First-principles data

Q: What does LAK on r2SCAN geometries give for a Zn atom (bonded to 4 O at 1.88 to 2.27 Å) in low-density amorphous structure of InGaZnO4 at 5.53 grams per cubic centimetre (pristine structure from quench run 5) (remark: such values missed their lab check; a learned potential made the glass)?
A: The zinc-67 quadrupolar coupling C_Q is 36.8 MHz.